{"compound": "Cr3Ir", "space_group": "Pm-3n", "system": "Mo substituting for Ir, 1 in 8", "method": "DFT (PBEsol)", "substitution energy [eV]": 0.9}
{"compound": "PtAu2", "space_group": "I4/mmm", "system": "Fe substituting for Pt, 1 in 9", "method": "PET-OMat-S (machine-learned potential)", "substitution energy [eV]": 0.0}